Calculated properties

Formula & Space group & Functional & Result \\
\hline
Cu6AuSi & P-6m2 & r2SCAN meta-GGA & bulk modulus 162 GPa \\
Ag2FeNpO6 & C2/m & r2SCAN+U & mean electron mass 16.00 electron masses \\
KBiCuBr6 & C2 & r2SCAN+rVV10 & nearest neighbours (Cu–Br) 2.45 Å; nearest neighbours (Bi–Br) 2.77 Å; nearest neighbours (K–Br) 3.23 Å \\
Sr3PtAl3Ge2 & P-62m & r2SCAN meta-GGA & interband ε2 (3 eV) 12; interband ε2 (5 eV) 5.9 \\
YRh2B2 & Fddd & r2SCAN meta-GGA & field gradient Vzz (Y) 6.10 ×10²¹ V/m²; field gradient's asymmetry (Y) 0.93; field gradient Vzz (Rh) 4.98 ×10²¹ V/m²; field gradient's asymmetry (Rh) 0.35; field gradient Vzz (B) -1.07 ×10²¹ V/m²; field gradient's asymmetry (B) 0.83 \\
NiZnSi & Pnma & HSE06 hybrid DFT & calculated band gap 0.00 eV \\
Y3CmZr4O14 & R-3m & r2SCAN meta-GGA & energy above hull 42 meV/atom; cohesive energy 7.32 eV/atom; density 6.26 g/cm³; net moment 7 μB per formula unit; formation energy with spin-orbit coupling -3.745 eV/atom \\
Ba2CuZn7 & P-4m2 & r2SCAN meta-GGA & permittivity at 633 nm (ε1) -11; permittivity at 633 nm (ε2) 16 \\
Rb2NaBAs2 & C2/m & r2SCAN+rVV10 & electron mass (normal to the bc plane) 0.46 m_e; electron mass (along b) 0.60 m_e; electron mass (along c) 0.87 m_e \\
Y2Ga3Si2 & C2/m & r2SCAN meta-GGA & elastic constant (C46) 0.9 GPa \\
W4MoCr & P4/mmm & r2SCAN meta-GGA & permittivity at 633 nm (ε1) 3.4; permittivity at 633 nm (ε2) 27 \\
YNb2O5N & P1 & r2SCAN shifted to the HSE06 gap & refractive index at 589 nm (at 27° from b) 2.33; refractive index at 589 nm (at 27° from a) 2.41; refractive index at 589 nm (at 22° from c) 2.49 \\